CoMn₂Ni (P4/mmm); r2SCAN+rVV10 (remark: doubtful: it includes the strain energy of another functional's geometry); mixing enthalpy with respect to Pm-3m NiMn and Pm-3m CoMn -41.91 meV per atom